HSE06 gives TiAu₂Ga (P4/mmm) a density of states within about 0.4 eV of the Fermi energy of 0.401 states/eV per atom, a spin polarization near E_F of 9.31 % and a maximum site-projected spin moment of 0.913 μB.
MS-B86bl gives a substitutional antimony atom in α-elemental chromium (on 1 of 32 sublattice sites) a density of states within about 0.4 eV of the Fermi energy of 0.654 states/eV per atom.